DFT results

## ordered MnAl1.5Ga1.5 (space group P2/m)
HISS results
calculated band-gap energy: 0.00 eV

## Ta2Cd (space group I4/mmm)
vdW-DF results
calculated band-gap energy: 0.00 eV

## Li4In2Al2Se3S5 (space group P1), +1% biaxial strain in the (100) plane
CAM-B3LYP results
calculated band-gap energy: 6.25 eV

## Nb2W5 (space group R-3m), +2% biaxial strain in the (11-20) plane, other dimensions held
DFT-PBEsol results
calculated band-gap energy: 0.00 eV